We ran a collision-limit estimate on CCSD(T)//PBE0-D3(BJ) on the gas-phase reaction Ti(OMe)3(SMe) → Ti(OMe)3 + SMe (remark: not checked against measurements) and found that its upper-bound log10 k(p→∞) at 200 °C, with k in s⁻¹ is -11.2, its upper-bound log10 k(p→∞) at 300 °C, with k in s⁻¹ is -5.7 and its upper-bound log10 k(p→∞) at 400 °C, with k in s⁻¹ is -1.8.
When the gas-phase reaction SiH3(Me-amd) → SiH3 + Me-amd (Me-amd: N,N'-dimethylacetamidinato) is calculated with a collision-limit estimate on PBE0-D3(BJ) (remark: not checked against measurements), the upper-bound log10 k(p→∞) at 200 °C, with k in s⁻¹ is -21.5, the upper-bound log10 k(p→∞) at 300 °C, with k in s⁻¹ is -14.4 and the upper-bound log10 k(p→∞) at 400 °C, with k in s⁻¹ is -9.5.
When the gas-phase reaction Mg(acac)2(NHMe2) → Mg(acac)2 + HNMe2 (acac: acetylacetonato) is calculated with a collision-limit estimate on ωB97M-V//PBE0-D3(BJ) (remark: not checked against measurements), the upper-bound log10 k(p→∞) at 200 °C, with k in s⁻¹ is 10.4, the upper-bound log10 k(p→∞) at 300 °C, with k in s⁻¹ is 11.7 and the upper-bound log10 k(p→∞) at 400 °C, with k in s⁻¹ is 12.6.
When the gas-phase reaction InMe2(nPr) → InMe2 + nPr is calculated with a collision-limit estimate on CCSD(T)//PBE0-D3(BJ) (remark: not checked against measurements), the upper-bound log10 k(p→∞) at 200 °C, with k in s⁻¹ is -8.4, the upper-bound log10 k(p→∞) at 300 °C, with k in s⁻¹ is -3.5 and the upper-bound log10 k(p→∞) at 400 °C, with k in s⁻¹ is 0.0.
When the gas-phase reaction TiHCl3 → TiCl3 + H is calculated with a collision-limit estimate on PBE0-D3(BJ) (remark: not checked against measurements), the upper-bound log10 k(p→∞) at 200 °C, with k in s⁻¹ is -5.5, the upper-bound log10 k(p→∞) at 300 °C, with k in s⁻¹ is -1.7 and the upper-bound log10 k(p→∞) at 400 °C, with k in s⁻¹ is 1.0.
We ran a collision-limit estimate on PBE0-D3(BJ) on the gas-phase reaction ZnCl(OSiH3) → ZnCl + OSiH3 (remark: not checked against measurements) and found that its upper-bound log10 k(p→∞) at 200 °C, with k in s⁻¹ is -26.9, its upper-bound log10 k(p→∞) at 300 °C, with k in s⁻¹ is -19.1 and its upper-bound log10 k(p→∞) at 400 °C, with k in s⁻¹ is -13.6.
When the gas-phase reaction Al(NEt2)3 → Al(NEt2)2 + NEt2 is calculated with a collision-limit estimate on CCSD(T)//PBE0-D3(BJ) (remark: not checked against measurements), the upper-bound log10 k(p→∞) at 200 °C, with k in s⁻¹ is -21.7, the upper-bound log10 k(p→∞) at 300 °C, with k in s⁻¹ is -14.3 and the upper-bound log10 k(p→∞) at 400 °C, with k in s⁻¹ is -9.1.
We ran a collision-limit estimate on ωB97M-V//PBE0-D3(BJ) on the gas-phase reaction SnCl3(SMe) → SnCl3 + SMe (remark: not checked against measurements) and found that its upper-bound log10 k(p→∞) at 200 °C, with k in s⁻¹ is -10.8, its upper-bound log10 k(p→∞) at 300 °C, with k in s⁻¹ is -5.7 and its upper-bound log10 k(p→∞) at 400 °C, with k in s⁻¹ is -2.1.
When the gas-phase reaction WF3(OH)3 → WF3(OH)2 + OH is calculated with a collision-limit estimate on PBE0-D3(BJ) (remark: not checked against measurements), the upper-bound log10 k(p→∞) at 200 °C, with k in s⁻¹ is -20.4, the upper-bound log10 k(p→∞) at 300 °C, with k in s⁻¹ is -13.6 and the upper-bound log10 k(p→∞) at 400 °C, with k in s⁻¹ is -8.8.
When the gas-phase reaction BMe2(CH2Ph) → BMe2 + CH2Ph is calculated with a collision-limit estimate on CCSD(T)//PBE0-D3(BJ) (remark: not checked against measurements), the upper-bound log10 k(p→∞) at 200 °C, with k in s⁻¹ is -22.3, the upper-bound log10 k(p→∞) at 300 °C, with k in s⁻¹ is -14.9 and the upper-bound log10 k(p→∞) at 400 °C, with k in s⁻¹ is -9.7.
When the gas-phase reaction LaCp2(NiPr2) → LaCp2 + NiPr2 is calculated with a collision-limit estimate on ωB97M-V//PBE0-D3(BJ) (remark: not checked against measurements), the upper-bound log10 k(p→∞) at 200 °C, with k in s⁻¹ is -20.2, the upper-bound log10 k(p→∞) at 300 °C, with k in s⁻¹ is -13.2 and the upper-bound log10 k(p→∞) at 400 °C, with k in s⁻¹ is -8.3.
We ran a collision-limit estimate on CCSD(T)//PBE0-D3(BJ) on the gas-phase reaction AlBr3(NMe3) → AlBr3 + NMe3 (remark: not checked against measurements) and found that its upper-bound log10 k(p→∞) at 200 °C, with k in s⁻¹ is -1.1, its upper-bound log10 k(p→∞) at 300 °C, with k in s⁻¹ is 2.4 and its upper-bound log10 k(p→∞) at 400 °C, with k in s⁻¹ is 4.9.
When the gas-phase reaction In(acac) → In + acac (acac: acetylacetonato) is calculated with a collision-limit estimate on PBE0-D3(BJ) (remark: not checked against measurements; spin-orbit coupling is treated only roughly), the upper-bound log10 k(p→∞) at 200 °C, with k in s⁻¹ is -23.4, the upper-bound log10 k(p→∞) at 300 °C, with k in s⁻¹ is -16.3 and the upper-bound log10 k(p→∞) at 400 °C, with k in s⁻¹ is -11.4.
When the gas-phase reaction MgF2 → MgF + F is calculated with a collision-limit estimate on PBE0-D3(BJ) (remark: not checked against measurements), the upper-bound log10 k(p→∞) at 200 °C, with k in s⁻¹ is -44.2, the upper-bound log10 k(p→∞) at 300 °C, with k in s⁻¹ is -33.5 and the upper-bound log10 k(p→∞) at 400 °C, with k in s⁻¹ is -26.1.
When the gas-phase reaction La(OiPr)3 → La(OiPr)2 + OiPr is calculated with a collision-limit estimate on CCSD(T)//PBE0-D3(BJ) (remark: not checked against measurements), the upper-bound log10 k(p→∞) at 200 °C, with k in s⁻¹ is -31.1, the upper-bound log10 k(p→∞) at 300 °C, with k in s⁻¹ is -22.2 and the upper-bound log10 k(p→∞) at 400 °C, with k in s⁻¹ is -16.0.
We ran a collision-limit estimate on r²SCAN-D4//PBE0-D3(BJ) on the gas-phase reaction [CaI2]2 → 2 CaI2 (remark: not checked against measurements) and found that its upper-bound log10 k(p→∞) at 200 °C, with k in s⁻¹ is -3.6, its upper-bound log10 k(p→∞) at 300 °C, with k in s⁻¹ is 0.1 and its upper-bound log10 k(p→∞) at 400 °C, with k in s⁻¹ is 2.6.
We ran a collision-limit estimate on ωB97M(2)//PBE0-D3(BJ) on the gas-phase reaction Cu(C5Me5) → Cu + C5Me5 (remark: not checked against measurements) and found that its upper-bound log10 k(p→∞) at 200 °C, with k in s⁻¹ is -5.4, its upper-bound log10 k(p→∞) at 300 °C, with k in s⁻¹ is -1.4 and its upper-bound log10 k(p→∞) at 400 °C, with k in s⁻¹ is 1.4.
We ran a collision-limit estimate on r²SCAN-D4//PBE0-D3(BJ) on the gas-phase reaction Ti(vinyl)Cl3 → TiCl3 + vinyl (remark: not checked against measurements) and found that its upper-bound log10 k(p→∞) at 200 °C, with k in s⁻¹ is -9.5, its upper-bound log10 k(p→∞) at 300 °C, with k in s⁻¹ is -4.7 and its upper-bound log10 k(p→∞) at 400 °C, with k in s⁻¹ is -1.3.
When the gas-phase reaction [Ge(OiPr)2]2 → 2 Ge(OiPr)2 is calculated with a collision-limit estimate on PBE0-D3(BJ) (remark: not checked against measurements), the upper-bound log10 k(p→∞) at 200 °C, with k in s⁻¹ is 10.0 and the upper-bound log10 k(p→∞) at 300 °C, with k in s⁻¹ is 11.9.
When the gas-phase reaction IrCl(CO)2 → Ir(CO)2 + Cl is calculated with a collision-limit estimate on PBE0-D3(BJ) (remark: not checked against measurements; spin-orbit coupling is treated only roughly), the upper-bound log10 k(p→∞) at 200 °C, with k in s⁻¹ is -26.6, the upper-bound log10 k(p→∞) at 300 °C, with k in s⁻¹ is -19.1 and the upper-bound log10 k(p→∞) at 400 °C, with k in s⁻¹ is -13.9.
We ran a collision-limit estimate on CCSD(T)//PBE0-D3(BJ) on the gas-phase reaction GaCp3 → GaCp2 + Cp (remark: not checked against measurements; a species has a lower, rearranged form) and found that its upper-bound log10 k(p→∞) at 200 °C, with k in s⁻¹ is -7.3, its upper-bound log10 k(p→∞) at 300 °C, with k in s⁻¹ is -2.3 and its upper-bound log10 k(p→∞) at 400 °C, with k in s⁻¹ is 1.1.
We ran a collision-limit estimate on PBE0-D3(BJ) on the gas-phase reaction GeMe3(OSiH3) → GeMe2(OSiH3) + Me (remark: not checked against measurements) and found that its upper-bound log10 k(p→∞) at 200 °C, with k in s⁻¹ is -17.8, its upper-bound log10 k(p→∞) at 300 °C, with k in s⁻¹ is -11.5 and its upper-bound log10 k(p→∞) at 400 °C, with k in s⁻¹ is -7.1.
We ran a collision-limit estimate on PBE0-D3(BJ) on the gas-phase reaction [Bi(OSiMe3)3]2 → 2 Bi(OSiMe3)3 (remark: not checked against measurements) and found that its upper-bound log10 k(p→∞) at 200 °C, with k in s⁻¹ is 10.8 and its upper-bound log10 k(p→∞) at 300 °C, with k in s⁻¹ is 12.7.
We ran a collision-limit estimate on ωB97M-V//PBE0-D3(BJ) on the gas-phase reaction MgCl(NEtMe) → MgCl + NEtMe (remark: not checked against measurements) and found that its upper-bound log10 k(p→∞) at 200 °C, with k in s⁻¹ is -13.7, its upper-bound log10 k(p→∞) at 300 °C, with k in s⁻¹ is -8.1 and its upper-bound log10 k(p→∞) at 400 °C, with k in s⁻¹ is -4.2.
We ran a collision-limit estimate on ωB97M(2)//PBE0-D3(BJ) on the gas-phase reaction Al(CH2SiMe3)Cl2 → AlCl2 + CH2SiMe3 (remark: not checked against measurements) and found that its upper-bound log10 k(p→∞) at 200 °C, with k in s⁻¹ is -20.0, its upper-bound log10 k(p→∞) at 300 °C, with k in s⁻¹ is -13.0 and its upper-bound log10 k(p→∞) at 400 °C, with k in s⁻¹ is -8.1.
We ran a collision-limit estimate on PBE0-D3(BJ) on the gas-phase reaction SiF2(OH)2 → SiF(OH)2 + F (remark: not checked against measurements) and found that its upper-bound log10 k(p→∞) at 200 °C, with k in s⁻¹ is -54.9, its upper-bound log10 k(p→∞) at 300 °C, with k in s⁻¹ is -42.3 and its upper-bound log10 k(p→∞) at 400 °C, with k in s⁻¹ is -33.4.
When the gas-phase reaction MnBr3 → MnBr2 + Br is calculated with a collision-limit estimate on ωB97M-V//PBE0-D3(BJ) (remark: not checked against measurements), the upper-bound log10 k(p→∞) at 200 °C, with k in s⁻¹ is 4.7, the upper-bound log10 k(p→∞) at 300 °C, with k in s⁻¹ is 6.6 and the upper-bound log10 k(p→∞) at 400 °C, with k in s⁻¹ is 7.9.
We ran a collision-limit estimate on ωB97M-V//PBE0-D3(BJ) on the gas-phase reaction NbOF3 → NbOF2 + F (remark: not checked against measurements) and found that its upper-bound log10 k(p→∞) at 200 °C, with k in s⁻¹ is -48.3, its upper-bound log10 k(p→∞) at 300 °C, with k in s⁻¹ is -36.8 and its upper-bound log10 k(p→∞) at 400 °C, with k in s⁻¹ is -28.7.
When the gas-phase reaction SiPhF3 → SiF3 + Ph is calculated with a collision-limit estimate on CCSD(T)//PBE0-D3(BJ) (remark: not checked against measurements), the upper-bound log10 k(p→∞) at 200 °C, with k in s⁻¹ is -31.7, the upper-bound log10 k(p→∞) at 300 °C, with k in s⁻¹ is -22.8 and the upper-bound log10 k(p→∞) at 400 °C, with k in s⁻¹ is -16.6.
We ran a collision-limit estimate on r²SCAN-D4//PBE0-D3(BJ) on the gas-phase reaction WCl5(NMe2) → WCl5 + NMe2 (remark: not checked against measurements; spin-orbit coupling is treated only roughly) and found that its upper-bound log10 k(p→∞) at 200 °C, with k in s⁻¹ is -3.9, its upper-bound log10 k(p→∞) at 300 °C, with k in s⁻¹ is 0.1 and its upper-bound log10 k(p→∞) at 400 °C, with k in s⁻¹ is 2.9.
We ran a collision-limit estimate on ωB97M-V//PBE0-D3(BJ) on the gas-phase reaction Pd(dmae)2 → Pd(dmae) + dmae (dmae: 2-dimethylaminoethoxo) (remark: not checked against measurements; unsure, as CCSD(T) disagrees) and found that its upper-bound log10 k(p→∞) at 200 °C, with k in s⁻¹ is -20.4, its upper-bound log10 k(p→∞) at 300 °C, with k in s⁻¹ is -12.9 and its upper-bound log10 k(p→∞) at 400 °C, with k in s⁻¹ is -7.6.
We ran a collision-limit estimate on r²SCAN-D4//PBE0-D3(BJ) on the gas-phase reaction ZnMe(SiMe3) → ZnMe + SiMe3 (remark: not checked against measurements) and found that its upper-bound log10 k(p→∞) at 200 °C, with k in s⁻¹ is -10.9, its upper-bound log10 k(p→∞) at 300 °C, with k in s⁻¹ is -5.8 and its upper-bound log10 k(p→∞) at 400 °C, with k in s⁻¹ is -2.2.